First-principles data

Within r²SCAN, Cl at the Σ5 (210)/[001] symmetric tilt GB in body-centred cubic W (most stable interstitial site, one solute atom per 0.90 nm²) (remark: this method missed its lab check) is found to have an E_seg vs. substitutional solute in bulk W (E_seg < 0: segregation favored) of -2.64 eV.